Q: What does r2SCAN+rVV10 give for LiAgPuBr6 (space group P-31c)?
A: The mean electron mass is 10.00 electron masses.

Task: estimate the r2SCAN+rVV10 result for RbZnI3 (space group Cmc21).
Answer: mean electron mass 0.41 electron masses

Q: What does r²SCAN give for K3PbIrO6 (space group R-3c)?
A: The mean electron mass is 11.00 electron masses.

Q: What does r²SCAN give for CaBi2O3(TeO3) (space group R3)?
A: The mean electron mass is 1.00 electron masses.

Task: estimate the r²SCAN result for Ca4Ce3NpN8 (space group R-3m).
Answer: mean electron mass 14.00 electron masses

Task: estimate the r²SCAN result for Ba2Sc2O5 (space group C2/c).
Answer: mean electron mass 0.68 electron masses

Q: What does r2SCAN+U give for YFeW2O8 (space group P-1)?
A: The mean electron mass is 5.50 electron masses.

Task: estimate the r²SCAN result for Ba3CdGe2O8 (space group P-3m1).
Answer: mean electron mass 0.39 electron masses